Sr2GeO4 (strontium orthogermanate) [P21/m, no. 11] / PBEsol / lowest optical phonon at the zone centre (negative if imaginary): -39.78 cm⁻¹ / mean electronic relative permittivity: 3.333 / long-wavelength refractive index (mean over directions): 1.826
YAuOSe [Cmme, no. 67] / HSE06 / lowest optical phonon at the zone centre (negative if imaginary): 33.23 cm⁻¹